Computed values

HfS2 (P-3m1) with 4.17% Re substitution for Hf (6.2×10²⁰ cm⁻³), bulk vdW solid, neutral dopant array, undoped-host lattice parameters from r2SCAN+rVV10, site point group -3m / r²SCAN+rVV10 (remark: not checked against measurements) / mean NN distance dNN of Re: 2.463 angstrom / magnitude of the Re off-centring from the lattice site: 0.00 angstrom / total magnetization per dopant atom: 3 μB / avg. NN bond length of the replaced host atom (undoped): 2.539 angstrom